Simulation summary

Crystal; Space group; System; Theory; Remark; Result
La5Cu2Bi; I4/mcm; Sn substituting for Bi (Sn_Bi), 1 out of 4; r2SCAN+rVV10; -; N(E) within ~0.4 eV of E_F 1.104 states/eV per atom
Ag2HgGeTe2S2; C2; -; rSCAN; doubtful: it includes the strain energy of another functional's geometry; formation energy -0.20 eV atom⁻¹
cubic perovskite RbCaH3; -; Y substituting for Ca (Y_Ca), 7.14% Y-doped; AM05; doubtful; "net spin magnetization integrated over the cell 0.246 Bohr magnetons; largest local magnetic moment (spin contribution) 0.089 Bohr magnetons"
Y5AuSe4; I4/m; Zr substituting for Y (Zr_Y) (next to 2 Au and 4 Se), 1 out of 20; r2SCAN+SOC; doubtful: it includes the strain energy of another functional's geometry; ΔE_sub 1.24 eV
NaAlPb2O6; R3; Li substituting for Na (Li_Na), 1 out of 4; hybrid DFT (HSE06); doubtful: it includes the strain energy of another functional's geometry; ΔE_sub -0.62 eV
TaCrN; P31m; (10-10) surface, 13.1 Å film; HISS; doubtful: this k-mesh is coarse for a metal; WF 3.73 eV
BaCuCoF6; C2; (100) surface plane, t_film = 8.4 Å; DFT (PBEsol); -; E_vac − E_CBM 5.60 eV
MoAlSb; I4mm; -; r2SCAN-L; doubtful: it includes the strain energy of another functional's geometry; formation energy -0.11 eV atom⁻¹
NaAgN2O4; Fdd2; (100) surface plane, t_film = 9.6 Å; DFT (r2SCAN); -; E_vac − E_VBM 5.81 eV
ZrSn3SSe7; P1; neutral antisite Se on the Sn sublattice (Se_Sn) (site 1 of 3), supercell size: 24 atoms, reference: pure elements; r2SCAN+rVV10+SOC; doubtful: it includes the strain energy of another functional's geometry; formation energy E_f 1.96 eV
Hf6GaBi2; P-62m; neutral antisite Hf on the Bi sublattice (Hf_Bi), 27 atoms per supercell; MN12-SX; -; N(E) within ~0.4 eV of E_F 0.440 states/eV per atom
NaLiAg4Cl6; Cmmm; -; DFT-LDA; -; electron effective mass 0.30 mₑ
Mg2HgZn5S8; P3m1; -; B1WC; -; "calculated maximum bandgap in the neighbourhood of the Fermi energy 2.130 eV; calculated occupied-unoccupied gap 2.130 eV"
Rh4Al3GaGe2; Cm; -; PET-OMat-S (machine-learned potential); -; bulk modulus B_0 143 GPa
Ca2ScPt7P3; I-4m2; neutral Ne at an interstitial site (Ne_i), 26 atoms per supercell; DFT (r2SCAN); -; N(E) within ~0.4 eV of E_F 0.307 states/eV per atom
ScAgP2O7; C2; Si substituting for P (Si_P), 1 out of 6; DFT (r2SCAN); -; "lattice parameter a 6.809 angstrom; b 8.554 angstrom; cell parameter along the c axis 4.658 angstrom; mean dopant–neighbour distance over the 4 closest atoms 1.629 angstrom; lattice volume change on a per-atom basis -0.207 %"
GaAl2AsSb2; Cm; -; hybrid DFT (HSE06); -; calculated bandgap energy 1.44 eV
V3PO7; -; (11-20) film, ~8 Å thick, indexed on the ordered crystal's axes, outermost V replaced by Ti; DFT (r2SCAN); -; largest local magnetic moment (spin contribution) 2.537 Bohr magnetons
V4AuC3; P63/mmc; Ga substituting for Au (Ga_Au), 16.7% Ga-doped; DFT (PBEsol); -; N(E) within ~0.4 eV of E_F 0.564 states/eV per atom
β-GaN; -; neutral Ga vacancy defect (Vac_Ga), 32 atoms per supercell; DFT-LDA; -; "net spin magnetization integrated over the cell 2.999 Bohr magnetons; largest local magnetic moment (spin contribution) 0.225 Bohr magnetons"
FeCo2Pt5Ni2; P2/m; (110) surface plane, t_film = 6.9 Å; DFT (r2SCAN); -; calculated bandgap energy 0.00 eV
In3GaSe4; P-6m2; -; GW (G₀W₀@r2SCAN); -; "calculated maximum bandgap in the neighbourhood of the Fermi energy 1.446 eV; calculated occupied-unoccupied gap 1.446 eV"
CsYIn2Cl6; R3; Hg substituting for In (Hg_In) (site 2 of 2), 1 out of 6; DFT (r2SCAN); -; "net spin magnetization integrated over the cell 1 Bohr magnetons; largest local magnetic moment (spin contribution) 0.395 Bohr magnetons"
Ba5Ga5Sn; P-6m2; Hf substituting for Ba (Hf_Ba) (14-fold site), 1 out of 15; MVS; -; N(E) within ~0.4 eV of E_F 0.284 states/eV per atom